[HSE] CdIMgP (P3m1), (0001) biaxial strain, ε∥ = +1%, ε⊥ = 0: computed bandgap energy = 1.16 eV
[HSE06@PBE] Ca₂O₃Zn (Immm): computed bandgap energy = 4.20 eV
[GGA-PBEsol] Na4Mn4PAs3 (Pmm2): density of states within about 0.4 eV of the Fermi energy = 0.588 states/eV per atom, degree of spin polarisation around EF = -12.75 %, largest atomic spin magnetic moment = 1.702 μ_B
[PBE+D4] wurtzite gallium monoarsenide: K0 = 70 GPa; vs experiment: GaAs (cubic, F-43m): bulk modulus = 75 GPa